Crystal & Space group & System & Method & Result & experimental value \\
\hline
Hg$_3$SeTe$_2$ & #44 & - & PBEsol & density 7.931 g/cm³; mean distance to the nearest neighbour 2.718 Å; lattice constant a 4.530 Å; lattice constant b 13.58 Å; lattice constant c 6.371 Å; mean distance from the Hg site to its 4 nearest neighbours 2.770 Å & - \\
Mo & P63/mmc & - & LDA & density 10.37 g/cm³; mean distance to the nearest neighbour 2.722 Å; lattice constant a 2.722 Å; lattice constant c 4.791 Å; shortest distance from Mo to another atom 2.722 Å & Mo (bcc, Im-3m): density = 10.22 g/cm³ (293 K) \\
B$_5$N$_2$As$_3$ & #44 & - & PBE & density 4.908 g/cm³; mean distance to the nearest neighbour 1.760 Å; lattice constant a 3.095 Å; lattice constant b 15.29 Å; lattice constant c 4.387 Å; mean distance from the As site to its 4 nearest neighbours 2.048 Å & - \\
HfZrCN & #31 & - & PBE & density 9.888 g/cm³; mean distance to the nearest neighbour 2.296 Å & - \\
Ti$_2$PbCN$_2$ & #156 & - & PBEsol & density 7.803 g/cm³; mean distance to the nearest neighbour 2.139 Å; lattice constant a 3.123 Å; lattice constant c 8.640 Å; mean distance from the Pb site to its 6 nearest neighbours 2.759 Å & - \\
Ba2SnTiO6 & Fm-3m & - & PBE & density 6.508 g/cm³; mean distance to the nearest neighbour 2.184 Å; lattice constant a 8.185 Å; shortest distance from Sn to another atom 2.099 Å & - \\
Ni5AuSn2 & Amm2 & - & PBEsol & density 11.27 g/cm³; mean distance to the nearest neighbour 2.569 Å; lattice constant a 4.306 Å; lattice constant b 5.474 Å; lattice constant c 9.102 Å; mean distance from the Ni site to its 12 nearest neighbours 2.663 Å & - \\
GeNb2O6 & R3 & - & PBEsol & density 4.885 g/cm³; mean distance to the nearest neighbour 1.904 Å; lattice constant a 10.45 Å; lattice constant c 11.47 Å; mean distance from the Ge site to its first shell of neighbours 2.559 Å & - \\
Sn$_6$SSe$_5$ & #10 & - & PBE & density 5.761 g/cm³; mean distance to the nearest neighbour 2.996 Å; lattice constant a 7.379 Å; lattice constant b 4.264 Å; lattice constant c 10.44 Å; β of the conventional cell 90.01 ° & - \\
AuGaTe2 & I41/amd & - & PBE & density 8.692 g/cm³; mean distance to the nearest neighbour 2.909 Å & - \\
WTi3N4 & P-3m1 & - & LDA & density 8.400 g/cm³; mean distance to the nearest neighbour 2.115 Å; lattice constant a 2.864 Å; lattice constant c 10.67 Å; mean distance from the Ti site to its 6 nearest neighbours 2.109 Å & - \\
Hf$_2$Ti$_5$N$_7$ & #12 & C2/m chemical order, 43% hetero-pairs & r²SCAN & density 8.067 g/cm³; mean distance to the nearest neighbour 2.105 Å; lattice constant a 9.704 Å; lattice constant b 4.336 Å; lattice constant c 6.866 Å; β of the conventional cell 98.33 ° & - \\
K$_6$SbPTe$_8$ & #38 & - & r²SCAN & density 3.783 g/cm³; mean distance to the nearest neighbour 2.933 Å; lattice constant a 12.15 Å; lattice constant b 11.94 Å; lattice constant c 8.521 Å; mean distance from the K site to its first shell of neighbours 3.987 Å & - \\
MgSnN$_2$ & #122 & - & PBE & density 4.956 g/cm³; mean distance to the nearest neighbour 2.100 Å; lattice constant a 4.874 Å; lattice constant c 9.648 Å; mean distance from the Sn site to its 4 nearest neighbours 2.096 Å & - \\
YB6 & Pm-3m & - & PBE & density 3.720 g/cm³; mean distance to the nearest neighbour 1.826 Å; lattice constant a 4.094 Å; mean distance from the Y site to its 24 nearest neighbours 3.007 Å & density = 3.72 g/cm³ (cubic), a = 4.102 Å (polycrystal) \\
Co3Pb2S2 & R-3m & - & PBEsol & density 9.657 g/cm³; mean distance to the nearest neighbour 2.313 Å; lattice constant a 5.396 Å; lattice constant c 13.41 Å; mean distance from the Co site to its 2 nearest neighbours 2.154 Å & - \\